Calculated properties

formula & case & functional & remark & κ$_{L}$ (300 K, defect IFC perturbation only) [W/(m K)] \\
\hline
4H-silicon carbide & indium on the carbon site, 4H polytype, hexagonal (h) C site, charge -1, no free-carrier scattering, 1e20 defects/cm³, averaged over directions & PBEsol (partly with r2SCAN force constants) + T-matrix and Boltzmann transport & the same calculation in r2SCAN missed its lab check on dopants that give free carriers; the defect's scattering is probably a little low; from a small supercell, whose images affect the defect strongly & 217 \\